First-principles data

[r2SCAN with broken-symmetry determinants] NV⁻ center in diamond with 2.5% ¹³C under (+1, +1, +1)% strain: zero-spin state above the triplet = 0.28 eV
[r2SCAN with broken-symmetry determinants] ClV⁺ center in 3C-SiC with 6.48% ¹³C and 0.5% ²⁹Si under (0, 0, +1)% strain: zero-spin state above the triplet = 0.18 eV